DFT results

## orthorhombic sodium zinc selenide Na2ZnSe2 (space group No. 72)
r2SCAN meta-GGA results
volume per atom: 23.6 Å³ per atom

## CsPt3Pb (space group Cmcm)
r2SCAN meta-GGA results
volume per atom: 28.2 Å³ per atom